Simulation summary

ordered Sn1.5Si2.5Ge3C (P1, triclinic), gallium-for-tin substitution (next to 1 C), 1 in 6
functional: DFT-r2SCAN
calculated energy gap between occupied and unoccupied states: 0.000 eV

WMo2CrC4 (Imm2)
functional: DFT-PBEsol
density of states within about 0.4 eV of the Fermi energy: 0.259 states/eV per atom

ZrAuIn (P63/mmc), (11-20) surface, 4.8 Å film
functional: DFT-PBEsol
density of states within about 0.2 eV of the Fermi energy: 1.141 states/eV per atom

NbLaO4(0 1 0) (P2/c, monoclinic), 5.7 Å film
functional: DFT-PBEsol
electron affinity (EA): 2.68 eV

SbAs2Se6(1 1 0) (C2/c, monoclinic), 15.8 Å film
functional: optB86b-vdW
remark: doubtful: it includes the strain energy of another functional's geometry
surface formation energy: 0.36 J/m²

D022 VAl3 (I4/mmm), Mn substituting for Al (site 1 of 2), 16.7% Mn
functional: DFT-HSE06
DOS spin polarization near EF: -74.91 %
net μ_spin per cell: 6.081 μB
maximum local spin moment: 4.059 μB

ZrIn2Se3 (P2_1/m, monoclinic), sulfur-for-selenium substitution (3-fold site), 1 in 12
functional: r²SCAN+rVV10+SOC
substitution energy E_sub: -0.44 eV

Zn2Pd3Nb (P4/mmm, tetragonal), tantalum-for-niobium substitution, 1 in 4
functional: DFT-r2SCAN
density of states within about 0.4 eV of the Fermi energy: 0.395 states/eV per atom

MoO2Cl2, 2D form
functional: DFT-PBEsol
E_vac − E_VBM: 8.02 eV

TaW (P-1), Zr substituting for Ta (site 3 of 4), 1 in 16
functional: DFT-HSE06
substitution energy E_sub: 0.94 eV

Zn5S4Te (I-4), (100) surface, 8.7 Å film
functional: DFT-r2SCAN
electron affinity (EA): 3.69 eV

SnSi5C4Ge2 (Pm), neutral Si vacancy (site 3 of 5), 24-atom cell
functional: HISS+SOC
density of states within about 0.4 eV of the Fermi energy: 0.103 states/eV per atom